With LDA on r²SCAN+rVV10 geometries, we obtain for (001)-oriented polar orthorhombic Hf$_{0.5}$Zr$_{0.5}$O$_2$ (space group Pca2_1) between short-circuited oxygen-terminated RuO$_2$(100) electrodes (8 cation planes thick, ordered alloy, rutile RuO2 strained to fit the film, abrupt single-domain model, polarization counted from cubic fluorite, with 1/2 O removed for each outermost cation at its top interface, polarized toward the top interface, polarity named as it started) (remark: not checked against measurements; the film didn't stay uniform, so its phase and any polarization are only the starting ones; the relaxation didn't fully converge; an electrode reconstructed; an energy is sensitive to spin; the reference film became distorted at an interface; includes any change in the interface's reconstruction) an energy relative to the stoichiometric interface (O$_2$ reference at 0 K, uncorrected) of 3.65 eV per O removed.
Calculations on (001)-oriented polar orthorhombic Hf$_{0.5}$Zr$_{0.5}$O$_2$ (space group Pca2_1) between short-circuited tantalum-terminated TaN(111) electrodes (8 cation planes (ordered alloy), rock-salt TaN under strain to fit the film, abrupt single-domain interfaces, polarization taken relative to cubic fluorite, top interface missing 1/2 O per outermost cation, polarized toward the top interface) with LDA on r²SCAN+rVV10 geometries (remark: not checked against measurements; an electrode reconstructed; an electrode reconstructed in the reference capacitor; includes any change in the interface's reconstruction) yield an energy relative to the stoichiometric interface (O$_2$ reference at 0 K, uncorrected) of 5.45 eV per O removed.
With PBEsol with a finer k-mesh on r²SCAN+rVV10 geometries, we obtain for a shorted capacitor of polar (Pca21) ZrO2 (001) between W(110) electrodes (8 cation planes thick, bcc W strained to fit the film, abrupt single-domain model, polarization counted from cubic fluorite, with 1 O removed for each outermost cation at its top interface, polarized toward the top interface) (remark: not checked against measurements; includes any change in the interface's reconstruction) an energy relative to the stoichiometric interface (O$_2$ reference at 0 K, uncorrected) of 4.52 eV per O removed.
Calculations on a short-circuited metal-ferroelectric-metal capacitor with (001)-oriented Pca21 Hf$_{0.5}$Zr$_{0.5}$O$_2$ and RuAl(110) electrodes (8 cation planes thick, ordered alloy, CsCl-type RuAl strained to fit the film, abrupt single-domain model, polarization counted from cubic fluorite, with 1 O removed for each outermost cation at its top interface, polarized toward the top interface) with spin-polarized r²SCAN+rVV10 on geometries relaxed without spin (remark: not checked against measurements; includes any change in the interface's reconstruction) yield an energy relative to the stoichiometric interface (O$_2$ reference at 0 K, uncorrected) of 4.30 eV per O removed.
Calculations on (001)-oriented polar orthorhombic HfO$_2$ (space group Pca2_1) between short-circuited titanium-terminated TiN(111) electrodes (8 cation planes thick, rock-salt TiN strained to fit the film, abrupt single-domain model, polarization counted from cubic fluorite, with 1 O removed for each outermost cation at its top interface, polarized toward the top interface) with PBEsol on r²SCAN+rVV10 geometries (remark: not checked against measurements; an energy is sensitive to spin; includes any change in the interface's reconstruction) yield an energy relative to the stoichiometric interface (O$_2$ reference at 0 K, uncorrected) of 5.28 eV per O removed.
With PBEsol with a finer k-mesh on r²SCAN+rVV10 geometries, we obtain for a shorted Hf$_{0.5}$Zr$_{0.5}$O$_2$-based FeCAP (Pca21 phase, (111) orientation) with Rh(111) electrodes (6 cation planes thick, ordered alloy, fcc Rh strained to fit the film, abrupt single-domain model, polarization counted from cubic fluorite, with 1 O removed for each outermost cation at its top interface, polarized toward the top interface) (remark: not checked against measurements; includes any change in the interface's reconstruction) an energy relative to the stoichiometric interface (O$_2$ reference at 0 K, uncorrected) of 3.62 eV per O removed.